DFT results

r2SCAN predicts that tetragonal ordered Ga0.8Al0.2P in I-4m2, No. 119 has a V/N of 20.3 Å³ per atom.
PBE predicts that B27 TiSi (-1.2% uniaxial strain along [010]) has an electronic density of states near the Fermi level (within about 0.2 eV) of 0.325 states/eV per atom, a strain energy of 1.558 meV atom⁻¹ and an applied uniaxial stress (σ > 0 for tension) of -2.506 GPa.
AM05 predicts that trigonal Hg6SSe5 in P3m1, No. 156 has a lowest optical phonon frequency at Γ (imaginary shown as negative) of 20.31 cm^-1.
LDA gives hexagonal TaC in P-62m, No. 189 an electronic density of states near the Fermi level (within about 0.2 eV) of 0.622 states/eV per atom, a modulus of rigidity (Hill average) of 67.78 GPa, a Young's modulus E in the Hill approximation of 188.6 GPa, an elastic stiffness constant C11 of 311.2 GPa, an elastic stiffness constant C12 of 270.8 GPa and an elastic stiffness constant C13 of 233.7 GPa. In the lab, TaC (B1, Fm-3m) shows a shear modulus of 220 GPa (300 K). In the lab, TaC (Fm-3m) shows a Young's modulus of 560 GPa.